Calculated properties

[r2SCAN+D3(BJ)] ordered Cs0.5Rb0.5Al0.5In0.5O2 (space group #10): average electron effective mass = 0.40 m_e
[r2SCAN+D3(BJ)-ATM] LiCuHfBr6 (space group #146), applied [1-100]–[0001] shear of +2.25%: calculated Eg = 2.09 eV
[PET-MAD-S 1.6 (machine-learned potential)] ZrPt2Ga (space group #194) (remark: without LO-TO splitting): highest optical phonon frequency at Γ = 212 cm-1
[PBEsol+SOC] BaCu3O4 (space group #65): total magnetic moment per atom = 0.06 μB per atom